Task: estimate the DFT-r2SCAN result for Cu5SnAs (P4/mmm).
Answer: unit-cell edge length a 4.042 Å and c 6.242 Å

Task: estimate the PET-OMat-S (machine-learned potential) result for the neutral point defect Ge_i in La5Ge2Sb (Fmmm, orthorhombic) (32-atom cell, μi = μi(pure element)).
Answer: defect formation enthalpy ΔHf 0.01 eV

Task: estimate the DFT-PBEsol result for RbCdSbBr3Cl3 (P1, triclinic).
Answer: K0 13 GPa

Task: estimate the SCAN+rVV10 result for the neutral point defect F_i in SrRuIrO6 (P312, trigonal) (27-atom cell, μi = μi(pure element)) (remark: doubtful: it includes the strain energy of another functional's geometry).
Answer: defect formation enthalpy ΔHf -0.61 eV

Task: estimate the SevenNet-l3i5+D3(BJ) (machine-learned potential) result for SbAlO3 (R3m).
Answer: mean atomic volume 11.4 Å³ per atom

Q: What does DFT (LDA) give for the (100) surface plane of BeTl2SiTe4 (I-42m, tetragonal) (film thickness 8.3 Å)?
A: The E_vac − E_VBM is 5.45 eV.

Task: estimate the DFT-HSE06 result for the (001) surface plane of Rb2PdH2 (I4/mmm, tetragonal) (film thickness 12.7 Å).
Answer: calculated Eg^dir 2.041 eV

Q: What does DFT-PBEsol give for the (001) surface plane of CsRb4Br5 (Immm, orthorhombic) (film thickness 12.2 Å)?
A: The E_vac − E_VBM is 5.39 eV.